Simulation summary

tetragonal YNi4As2 (P4_2/mnm)
functional: r²SCAN
imaginary dielectric function ε_2 (interband only) at 0.5 eV: 95
imaginary dielectric function ε_2 (interband only) at 0.75 eV: 54
imaginary dielectric function ε_2 (interband only) at 1 eV: 27
imaginary dielectric function ε_2 (interband only) at 1.25 eV: 24
imaginary dielectric function ε_2 (interband only) at 1.5 eV: 19
imaginary dielectric function ε_2 (interband only) at 2 eV: 14

CaLaAgSi3 (Fmmm)
functional: r²SCAN
imaginary dielectric function ε_2 (interband only) at 0.5 eV: 23
imaginary dielectric function ε_2 (interband only) at 0.75 eV: 22
imaginary dielectric function ε_2 (interband only) at 1 eV: 16
imaginary dielectric function ε_2 (interband only) at 1.25 eV: 13
imaginary dielectric function ε_2 (interband only) at 1.5 eV: 14
imaginary dielectric function ε_2 (interband only) at 2 eV: 12

monoclinic PtGeAs (P2_1/c)
functional: r²SCAN
ΔH_f: -0.47 eV per atom

tetragonal Ti2AgZn (P4/mmm)
functional: r²SCAN
unscreened plasma frequency: 4.52 eV
root-mean-square Fermi velocity: 4.67 ×10⁵ m/s
ρ·λ: 11.7 ×10⁻¹⁶ Ω m²
smallest intraband plasma frequency: 3.33 eV
largest principal plasma frequency: 5.01 eV
ρλ along the most favorable axis: 9.64 ×10⁻¹⁶ Ω m²

cubic LiRa2RuO6 (Fm-3m)
functional: r²SCAN
saturation magnetization: 0.084 T
spin polarization at the Fermi level: 95 %

orthorhombic La2Pt5Ga4 (Fmmm)
functional: r²SCAN
size of the Ga NMR quadrupolar coupling C_Q: 37.8 MHz
maximum gallium nuclear quadrupole resonance (NQR) frequency: 19.4 MHz

tetragonal La2ScAu3Al4 (P-4m2)
functional: r²SCAN
orbital-resolved DOS at E_F for La 5d (eV⁻¹ per La atom): 0.86
orbital-resolved DOS at E_F for La 4f (eV⁻¹ per La atom): 0.11
orbital-resolved DOS at E_F for Sc 3d (eV⁻¹ per Sc atom): 1.18
orbital-resolved DOS at E_F for Au 5d (eV⁻¹ per Au atom): 0.11
orbital-resolved DOS at E_F for Al 3p (eV⁻¹ per Al atom): 0.60

Zn3PBr2F (Pm)
functional: r2SCAN+rVV10
F 2p electron count per atom (filled states): 5.8
DOS-weighted average of E − E_VBM over occupied F 2p states: -5.00 eV

Tl3SBr (C2/m)
functional: r2SCAN+rVV10 shifted to the HSE06 gap
calculated optical absorption onset relative to E_g: 0.56 eV
E_onset (direct absorption, α = 10/μm): 2.14 eV
optical absorption coefficient for vertical transitions at a wavelength of 589 nm: 8.1 per μm
maximum theoretical PV efficiency for a 0.5-micrometer-thick absorber (direct absorption only): 17.4 %

Cr2Ni3Rh4 (C2/m)
functional: r²SCAN
maximum ρλ over the transport axes: 12.4 ×10⁻¹⁶ Ω m²
spin polarization of the current: 33 %

monoclinic Ca3Ag2Sn4 (C2/m)
functional: r²SCAN
average Bader volume of Ca: 15.5 Å^3
average Bader volume of Ag: 23.7 Å^3
average Bader volume of Sn: 36.1 Å^3

trigonal MnIrBr6 (P-31m)
functional: r2SCAN+U+rVV10
imaginary dielectric function ε_2 (interband only) at 3 eV: 2.0
imaginary dielectric function ε_2 (interband only) at 5 eV: 3.0

monoclinic Rb3YbF6 (P2_1/c)
functional: r²SCAN
closest Yb–F contact distance: 2.14 angstrom
closest Rb–F contact distance: 2.72 angstrom

InGa2Sn2 (P4/mbm)
functional: r²SCAN
In 5s electron count per atom (filled states): 1.4
E_F-referenced center of mass of the occupied In 5s partial DOS: -4.41 eV
In 5p electron count per atom (filled states): 1.6
E_F-referenced center of mass of the occupied In 5p partial DOS: -3.28 eV
Ga 4s electron count per atom (filled states): 1.4
E_F-referenced center of mass of the occupied Ga 4s partial DOS: -5.16 eV

monoclinic K3PaV2O8 (C2/m)
functional: r²SCAN
average Bader volume of K: 19.6 Å^3
average Bader volume of Pa: 15.8 Å^3
average Bader volume of V: 8.7 Å^3
average Bader volume of O: 17.5 Å^3

monoclinic K2NaSmCl6 (P2_1/c)
functional: r2SCAN+rVV10 shifted to the HSE06 gap
remark: 4f levels left out
E_onset (direct absorption, α = 1/μm): 6.73 eV
calculated optical absorption onset relative to E_g: 0.05 eV
E_onset (direct absorption, α = 10/μm): 6.81 eV
optical absorption coefficient for vertical transitions at a wavelength of 589 nm: 0.00 per μm
maximum theoretical PV efficiency for a 0.5-micrometer-thick absorber (direct absorption only): 0.0 %

monoclinic FeAl2Si2 (C2/m)
functional: r²SCAN
cohesive energy E_c: 4.30 eV per atom

monoclinic Rb2ZrMo3O12 (C2/c)
functional: r²SCAN
electron effective mass along c: 0.95 mₑ
electron effective mass along the b axis: 2.8 mₑ

orthorhombic ScMgPt2 (Cmmm)
functional: r²SCAN
unscreened plasma frequency: 6.33 eV
root-mean-square Fermi velocity: 7.78 ×10⁵ m/s
ρ·λ: 10.3 ×10⁻¹⁶ Ω m²
smallest intraband plasma frequency: 3.09 eV
largest principal plasma frequency: 7.72 eV
ρλ along the most favorable axis: 7.59 ×10⁻¹⁶ Ω m²

tetragonal ScFeRu2C (P4/mmm)
functional: r²SCAN
average Bader volume of Sc: 9.9 Å^3
average Bader volume of Fe: 11.8 Å^3
average Bader volume of Ru: 17.4 Å^3
average Bader volume of C: 8.2 Å^3

Ta2Co21B6 (Fm-3m)
functional: r²SCAN
net spin moment: 0.86 μB per atom

triclinic AuPaI6 (P-1)
functional: r2SCAN+rVV10
Au 5d electron count per atom (filled states): 9.7
DOS-weighted average of E − E_VBM over occupied Au 5d states: -2.72 eV
Pa 6d electron count per atom (filled states): 2.8
Pa 5f electron count per atom (filled states): 1.7
DOS-weighted average of E − E_VBM over occupied Pa 5f states: -1.17 eV
I 5p electron count per atom (filled states): 5.1

rhombohedral MnTi3(PO4)6 (R3)
functional: r2SCAN+U
incompressibility: 50 GPa

rhombohedral Li4Dy3HoTe8 (R-3m)
functional: r2SCAN+rVV10 shifted to the HSE06 gap
remark: 4f levels left out
calculated optical absorption onset relative to E_g: 1.26 eV
E_onset (direct absorption, α = 10/μm): 2.87 eV
optical absorption coefficient for vertical transitions at a wavelength of 589 nm: 0.00 per μm
maximum theoretical PV efficiency for a 0.5-micrometer-thick absorber (direct absorption only): 3.6 %